Calculated properties

r2SCAN meta-GGA run on SrMg2ZnSn (#107) finished: electronic density of states N(E_F) with SO coupling = 0.34 per eV per atom
r2SCAN meta-GGA run on Cu2GaSe2S (#9) finished: copper 3d occupation number per atom = 9.6, centre of gravity of the occupied Cu 3d states with respect to the Fermi energy = -2.20 eV, gallium 4s occupation number per atom = 1.0, centre of gravity of the occupied Ga 4s states with respect to the Fermi energy = -7.75 eV, gallium 4p occupation number per atom = 1.7, selenium 4p occupation number per atom = 4.6